Computed values

* slab model of the tetragonal HfO₂ (001) surface (P42/nmc, free-standing, 6 cation layers), indexed on a 3.6 × 3.6 × 5.2 Å cell, with 4 H2O taken up on each face per 25 Å² cell: one-shot HSE06 on r2SCAN+rVV10 orbitals and geometries (remark: not checked against measurements; it may have no barrier to the lower form; some molecules are loosely bound and turn easily; sensitive to the arrangement of H; only metastable; the k-mesh can miss a band edge) average bulk-based EA of the two surfaces 1.90 eV
* a free-standing (101) film of 8 cation layers cut from polar orthorhombic (Pca21) Hf0.5Zr0.5O2, polar axis c, Hf and Zr in alternate planes, with 1 × (O replaced by 2 Cl) on each face per 37 Å² cell: one-shot HSE06 on r2SCAN+rVV10 orbitals and geometries (remark: not checked against measurements; it may have no barrier to the lower form; only metastable; the k-mesh can miss a band edge) electron affinity from the bulk CBM at the positive polar surface 2.76 eV, electron affinity (EA) based on the bulk conduction band edge, on the face with negative polarisation charge 4.56 eV
* free-standing (101)-oriented anatase TiO₂ film (I41/amd, 6 cation layers thick), 2×1 cell, bare, doped with 2 La for Ti and 1 O vacancy per 39 Å² cell, dopants in the outermost cation layer: one-shot HSE06 on r2SCAN+rVV10 orbitals and geometries (remark: not checked against measurements; one-shot gaps come out too wide in this compound; the k-mesh can miss a band edge) χ (dopant-side surface) 3.16 eV, χ (surface far from the dopants) 4.20 eV, calculated VBM–CBM gap (counting any surface states) 3.87 eV
* unsupported (210) thin film of brookite-phase TiO₂ with 4 cation layers, indexed on a 9.2 × 5.4 × 5.1 Å cell, with 4 H2O taken up on each face per 73 Å² cell: one-shot HSE06 on r2SCAN+rVV10 orbitals and geometries (remark: not checked against measurements; sensitive to the arrangement of H; one-shot gaps come out too wide in this compound; the k-mesh can miss a band edge) electron affinity E_ea of the termination with the higher vacuum energy, using the bulk conduction band edge 3.84 eV, EA (bulk band edge, lower-vacuum-level surface) 3.46 eV
* polar o-phase (Pca21) ZrO₂ (100) film with 3 layers of metal ions and vacuum on both sides, polar axis c, bare: one-shot HSE06 on r2SCAN+rVV10 orbitals and geometries (remark: not checked against measurements; it may have no barrier to the lower form; only metastable; the k-mesh can miss a band edge) electron affinity E_ea of the termination with the higher vacuum energy, using the bulk conduction band edge 3.00 eV, EA (bulk band edge, lower-vacuum-level surface) 2.76 eV
* free-standing rutile (P42/mnm) GeO₂(101) slab with 6 cation layers, 2×1 cell, with 1 × (3 O replaced by 2 N) on each face per 46 Å² cell: one-shot HSE06 on r2SCAN+rVV10 orbitals and geometries (remark: not checked against measurements; the k-mesh can miss a band edge) average bulk-based EA of the two surfaces 5.44 eV
* free-standing (111)-cut slab of CaF₂-type CeO₂ (Fm-3m) containing 5 cation planes, at -2% biaxial strain, bare: one-shot HSE06 on r2SCAN+rVV10 orbitals and geometries (remark: not checked against measurements; one-shot gaps come out too wide in this compound; the k-mesh can miss a band edge) average bulk-based EA of the two surfaces 2.91 eV
* unsupported ZnO(100) film (NaCl structure, Fm-3m, 8 cation layers), 2×2 cell, with 2 H2O taken up on each face per 36 Å² cell: r2SCAN+rVV10 (remark: not checked against measurements; sensitive to the arrangement of H; the k-mesh can miss a band edge) average bulk-based EA of the two surfaces 3.62 eV